First-principles data

hydroxylated MgO(111), with 13.1 bridging OH per nm², recoil ejection of H from the surface, 0.91 nm² slab at 0 K, outermost H launched along the outward normal, 1 bond to substrate O | r2SCAN meta-GGA (remark: not checked against measurements) | energy cost of removing a neutral hydrogen atom with all atomic positions fixed 5.34 eV